Calculated properties

When gaseous SnMe3(NHtBu)⁻ (doublet, anion of: (tert-butylamido)trimethyltin) is calculated with ωB97X-D3(BJ) (remark: the ion is at best metastable), the largest ∠C–Sn–N is 169 °.